{"compound": "Rh4Cu", "space_group": "I4/m", "system": "(110) surface plane, 8.4 Å film", "method": "rev-vdW-DF2", "density of states N(E) averaged over approximately EF ± 0.2 eV [states/eV per atom]": 1.592}
{"compound": "IrAl3", "space_group": "Cmcm", "system": "(001) surface plane, 12.7 Å film", "method": "PBEsol", "density of states N(E) averaged over approximately EF ± 0.2 eV [states/eV per atom]": 0.424}